Computed values

## C6H11BrO2 (P2_1/c)
r2SCAN+rVV10 results
EFG tensor eigenvalue V_zz for Br: 67.5 ×10²¹ V/m²
asymmetry parameter η of the Br EFG tensor: 0.01
absolute value of the nuclear quadrupole coupling constant of bromine: 504 MHz
highest Br NQR frequency: 252 MHz